First-principles data

Task: estimate the r²SCAN result for Ba2Sr3O(O2)4 (C2/m).
Answer: formation energy -2.19 eV per atom

Task: estimate the HSE result for K15Ga7Al8O27(NH)(OH)F3 (P1).
Answer: formation energy -2.26 eV per atom

Task: estimate the r2SCAN+rVV10 result for CdZn3Te4 (P-43m).
Answer: formation energy -0.52 eV per atom

Task: estimate the r²SCAN result for stishovite (SiO2) (P42/mnm).
Answer: formation energy -2.87 eV per atom
Experimentally, it has a formation enthalpy of -874.4 kJ/mol (stishovite, 298 K).

Task: estimate the r²SCAN result for CsSiC3 (P-3m1).
Answer: formation energy -0.04 eV per atom

Task: estimate the r2SCAN+rVV10 result for AsTe3 (R-3).
Answer: formation energy 0.14 eV per atom

Task: estimate the r²SCAN result for Nb6Ni8Sn9 (F-43m).
Answer: formation energy -0.26 eV per atom

Task: estimate the r²SCAN result for GaRhTeO6 (P42nm).
Answer: formation energy -1.34 eV per atom

Task: estimate the r²SCAN result for BaSc2S4 (Pnma).
Answer: formation energy -2.32 eV per atom

Q: What does r²SCAN give for Cu2SnSb2 (P63/mmc)?
A: The formation energy is 0.08 eV per atom.

Q: What does r²SCAN give for NiAgAl2 (Fm-3m)?
A: The formation energy is -0.25 eV per atom.

Q: What does r²SCAN give for Sc5ZrC4 (C2/m)?
A: The formation energy is -0.67 eV per atom.

Task: estimate the r²SCAN result for Mg3Nb2O8 (P21/c).
Answer: formation energy -2.89 eV per atom

Task: estimate the GGA-PBEsol result for Sr2MgOsSi2 (P4/nmm).
Answer: formation energy -0.40 eV per atom

Task: estimate the r²SCAN result for BeAl2SnN4 (I-42m).
Answer: formation energy -1.01 eV per atom

Q: What does r2SCAN+rVV10 give for Cu8Ta2WS12 (I-42m)?
A: The formation energy is -0.60 eV per atom.

Task: estimate the r²SCAN result for La7Sb6 (R3) (treated as non-magnetic).
Answer: formation energy -1.31 eV per atom

Task: estimate the r2SCAN+rVV10 result for Cd2Be3Se4S (P21).
Answer: formation energy -0.86 eV per atom

Q: What does r²SCAN give for Ti3WC4 (Cmmm)?
A: The formation energy is -0.78 eV per atom.

Task: estimate the r²SCAN result for LiSc8(NH)(NH2)3F20 (P1).
Answer: formation energy -3.09 eV per atom

Task: estimate the r²SCAN result for LaPt (Pnma).
Answer: formation energy -1.28 eV per atom
Experiment gives LaPt (Cmcm) a formation enthalpy of -199 kJ/mol, or -1.03 eV/atom (298 K, high temperature calorimetry).

Q: What does r²SCAN give for SrYSc4Ga2Si2S2 (Pmmn)?
A: The formation energy is -1.28 eV per atom.

Q: What does r2SCAN+rVV10 give for BiSnNb2S4 (R-3m)?
A: The formation energy is -0.96 eV per atom.

Task: estimate the r2SCAN+U result for Ni7Al2O10 (Pmma).
Answer: formation energy -1.78 eV per atom